Q: What does HSE06+D4 give for a (110) slab of SrCaSbI (space group P4/mmm) (13.2 Å thin film)?
A: The computed Eg (direct) is 0.897 eV.

Q: What does DFT (LDA) give for a (010) slab of Ta₂VCN₂ (space group Amm2) (8.9 Å thin film)?
A: The average nearest-neighbor distance is 1.941 angstrom, the film thickness t from the outermost nuclear positions is 7.624 angstrom and the minimum distance between any two atoms is 1.824 angstrom.